Computed values

| Crystal | Symmetry | System | Functional | Average nearest-neighbor distance for gallium atoms [Å] | Average nearest-neighbor distance for aluminum atoms [Å] |
|---|---|---|---|---|---|
| GaAlNP | Pc, monoclinic | 2/2 SL | PBE | 2.062 | 1.961 |